Task: estimate the LAK on r2SCAN geometries result for an O atom (of a hydroxyl; neighbours In at 2.15 Å (which has 5 O), In at 2.20 Å (6 O); H at 0.983 Å; 0.98 Å from the defect) at an O vacancy holding two H (charge 0; as one H on metal and a hydroxyl; the missing O was bonded to 3 In; nearest metals In at 2.0 Å, In at 2.2 Å, In at 2.3 Å, Zn at 3.0 Å and In at 3.2 Å) in InGaZnO₄ (amorphous) (remark: such values missed their lab check; a learned potential made the glass; includes a lasting rearrangement of the glass; the sign means little, as η is near 1).
Answer: C_Q (e²qQ/h) of ¹⁷O -4.92 MHz and electric field gradient asymmetry parameter 0.89

Q: What does LAK on r2SCAN geometries give for an O atom (bonded to 2 In and 1 Zn; to 3 In and 1 Zn without the defect; 3.29 Å from the defect) at an O vacancy (charge 0; the missing O was bonded to 4 In; nearest metals In at 2.0 Å, In at 2.1 Å, In at 2.2 Å, In at 2.6 Å and Ga at 3.5 Å) in a-In–Ga–Zn–O with cation ratio In:Ga:Zn = 3:1:2 (remark: such values missed their lab check; a learned potential made the glass; includes a lasting rearrangement of the glass; the sign means little, as η is near 1)?
A: The C_Q (e²qQ/h) of ¹⁷O is 1.18 MHz.

Q: What does r2SCAN give for an O atom (bonded to 1 In and 2 Ga; 3.34 Å from the defect) at an O vacancy (charge 0; the missing O was bonded to 3 Ga; nearest metals Ga at 1.6 Å, Ga at 1.7 Å, Ga at 2.3 Å, Ga at 2.9 Å and Ga at 3.1 Å) in amorphous indium-gallium oxide (1:2 In:Ga) (remark: such values missed their lab check; a learned potential made the glass)?
A: The C_Q (e²qQ/h) of ¹⁷O is 5.50 MHz and the electric field gradient asymmetry parameter is 0.53.

Task: estimate the LAK on r2SCAN geometries result for an O atom (bonded to 2 Ga and 1 Zn; 3.70 Å from the defect) at an O vacancy holding one H (charge -1; as H on metal; the missing O was bonded to 2 Ga and 1 Zn; nearest metals Ga at 1.7 Å, Ga at 2.0 Å, Zn at 2.2 Å, Ga at 3.6 Å and Ga at 3.6 Å) in amorphous gallium-zinc oxide (1:1 Ga:Zn) (remark: such values missed their lab check; a learned potential made the glass; metals trap two of the electrons).
Answer: C_Q (e²qQ/h) of ¹⁷O 5.38 MHz

Q: What does r2SCAN give for an O atom (bonded to 2 In and 2 Zn; 3.13 Å from the defect) at an O vacancy with one H 2.4 Å away (charge -1; as H on metal; the missing O was bonded to 2 In and 2 Zn; the metals nearest to the vacant site are In at 1.8 Å, Zn at 2.2 Å, In at 2.4 Å, Zn at 2.4 Å and Zn at 3.5 Å) in amorphous indium-zinc oxide (1:2 In:Zn) (remark: such values missed their lab check; a learned potential made the glass; it may ionize in a larger cell; metals trap two of the electrons, and in HSE06 such forms are almost never as stable as charge +1)?
A: The C_Q (e²qQ/h) of ¹⁷O is 2.05 MHz and the electric field gradient asymmetry parameter is 0.75.

Task: estimate the HSE06 on r2SCAN geometries result for an O atom (bonded to 1 Ga and 3 Zn; 3.66 Å from the defect) at interstitial H (charge -1; as a hydroxyl; nearest metals Zn at 2.5 Å, Zn at 2.5 Å, Zn at 2.6 Å, Zn at 2.6 Å and Zn at 2.9 Å) in amorphous gallium-zinc oxide (1:5 Ga:Zn) (remark: such values missed their lab check; a learned potential made the glass; it may ionize in a larger cell; metals trap two of the electrons, and in HSE06 such forms are almost never as stable as charge +1; includes a lasting rearrangement of the glass).
Answer: C_Q (e²qQ/h) of ¹⁷O -2.61 MHz

Q: What does r2SCAN give for an O atom (bonded to 2 Ga and 1 Zn; to 3 Ga without the defect; 2.34 Å from the defect) at an O vacancy (charge +2; the missing O was bonded to 2 In, 1 Ga and 1 Zn; nearest metals In at 2.0 Å, Zn at 2.0 Å, In at 2.4 Å, Ga at 2.6 Å and Ga at 3.6 Å) in a-In–Ga–Zn–O with cation ratio In:Ga:Zn = 2:3:1 (remark: such values missed their lab check; a learned potential made the glass)?
A: The C_Q (e²qQ/h) of ¹⁷O is 3.92 MHz and the electric field gradient asymmetry parameter is 0.36.

Q: What does HSE06 on r2SCAN geometries give for an O atom (bonded to 3 In and 1 Ga; 2.59 Å from the defect) at interstitial H (charge +1; as a hydroxyl; nearest metals In at 2.5 Å, In at 2.5 Å, In at 2.6 Å, In at 2.9 Å and Ga at 3.0 Å) in amorphous In-Ga oxide (In:Ga = 2:1) (remark: such values missed their lab check; a learned potential made the glass)?
A: The C_Q (e²qQ/h) of ¹⁷O is 3.57 MHz.

Q: What does r2SCAN give for an O atom (bonded to 2 Ga and 1 Zn; to 2 Ga and 2 Zn without the defect; 2.99 Å from the defect) at an O vacancy holding one H (charge +1; as H on metal; the missing O was bonded to 2 Ga and 2 Zn; nearest metals Ga at 1.7 Å, Ga at 2.2 Å, Zn at 2.5 Å, Zn at 2.5 Å and Zn at 2.9 Å) in amorphous gallium-zinc oxide (2:1 Ga:Zn) (remark: such values missed their lab check; a learned potential made the glass)?
A: The C_Q (e²qQ/h) of ¹⁷O is 3.22 MHz and the electric field gradient asymmetry parameter is 0.50.

Q: What does r2SCAN with semicore states give for an O atom (bonded to 2 Ga and 1 Zn at 1.80 to 1.85 Å) in amorphous gallium-zinc oxide (1:2 Ga:Zn) (non-defective cell, melt-quench realization 7) (remark: such values missed their lab check; a learned potential made the glass)?
A: The C_Q (e²qQ/h) of ¹⁷O is 5.06 MHz.

Q: What does LAK on r2SCAN geometries give for an O atom (bonded to 2 Ga and 1 Zn; 3.36 Å from the defect) at an O vacancy (charge 0; the missing O was bonded to 1 In, 2 Ga and 1 Zn; nearest metals In at 1.6 Å, Ga at 2.0 Å, Zn at 2.1 Å, Ga at 2.2 Å and Zn at 3.6 Å) in a-In–Ga–Zn–O with cation ratio In:Ga:Zn = 1:3:2 (remark: such values missed their lab check; a learned potential made the glass)?
A: The C_Q (e²qQ/h) of ¹⁷O is 3.45 MHz.

Q: What does LAK on r2SCAN geometries give for an O atom (bonded to 2 In and 2 Zn at 1.97 to 2.18 Å) in a-In–Ga–Zn–O with cation ratio In:Ga:Zn = 2:1:2 (non-defective cell, melt-quench realization 7) (remark: such values missed their lab check; a learned potential made the glass)?
A: The C_Q (e²qQ/h) of ¹⁷O is -1.78 MHz.

Q: What does r2SCAN give for an O atom (bonded to 2 In and 1 Zn; 2.14 Å from the defect) at an O vacancy (charge +2; the missing O was bonded to 1 In and 3 Zn; nearest metals Zn at 2.3 Å, Zn at 2.3 Å, Zn at 2.5 Å, In at 2.5 Å and Zn at 3.1 Å) in amorphous indium-zinc oxide (1:3 In:Zn) (remark: such values missed their lab check; a learned potential made the glass; includes a lasting rearrangement of the glass)?
A: The C_Q (e²qQ/h) of ¹⁷O is 3.83 MHz and the electric field gradient asymmetry parameter is 0.70.

Q: What does r2SCAN give for an O atom (bonded to 3 In; 3.05 Å from the defect) at an O vacancy holding one H (charge +1; as H on metal; the missing O was bonded to 4 In; nearest metals In at 2.0 Å, In at 2.1 Å, In at 2.2 Å, In at 2.9 Å and In at 3.5 Å) in In₂O₃ (amorphous) (remark: such values missed their lab check; a learned potential made the glass)?
A: The C_Q (e²qQ/h) of ¹⁷O is 5.07 MHz and the electric field gradient asymmetry parameter is 0.40.

Task: estimate the r2SCAN with semicore states result for an O atom (bonded to 3 In at 2.04 to 2.15 Å) (the lower in coupling of 2 such) in amorphous In-Ga oxide (In:Ga = 3:1) (defect-free, quenched sample 6) (remark: such values missed their lab check; a learned potential made the glass; the sign means little, as η is near 1).
Answer: C_Q (e²qQ/h) of ¹⁷O -4.80 MHz

Q: What does LAK on r2SCAN geometries give for an O atom (bonded to 2 In and 2 Zn; 3.18 Å from the defect) at an O vacancy holding one H (charge +1; as H on metal; the missing O was bonded to 2 In and 2 Zn; nearest metals Zn at 1.7 Å, In at 2.2 Å, In at 2.5 Å, Zn at 2.7 Å and Ga at 3.2 Å) in a-In–Ga–Zn–O with cation ratio In:Ga:Zn = 1:1:2 (remark: such values missed their lab check; a learned potential made the glass)?
A: The C_Q (e²qQ/h) of ¹⁷O is 1.97 MHz.